First-principles data

According to r2SCAN, an O atom (bonded to 2 Ga and 1 Zn; 3.45 Å from the defect) at interstitial H (charge -1; as H on metal; nearest metals In at 1.7 Å, Ga at 2.8 Å, Ga at 3.5 Å and Zn at 3.7 Å) in a-InGaZnO4 (low density, 4.75 g/cc) (remark: such values missed their lab check; a learned potential made the glass; usually not the lowest form at this charge) has an oxygen-17 quadrupolar coupling C_Q of 4.82 MHz and a quadrupolar asymmetry parameter η_Q of 0.66.